DFT results

- Ca2Y3S6 [C2/m], Cl substituting for S (site 2 of 2), 1 in 18: hybrid DFT (HSE06) D(E) averaged from about 0.4 eV below to about 0.4 eV above EF 0.262 states/eV per atom
- HgMoNiIr [I4/mmm]: DFT (r2SCAN) D(E) averaged from about 0.4 eV below to about 0.4 eV above EF 0.582 states/eV per atom, GH 69.72 GPa, Young's modulus (Voigt–Reuss–Hill average) 186.9 GPa, energy relative to the composition-weighted average of HgMoIr2 and HgMoNi2 in their P4/mmm forms -8.174 meV/atom, Hill-averaged Poisson ratio 0.341, longitudinal wave velocity of the polycrystalline aggregate 4.380 km/s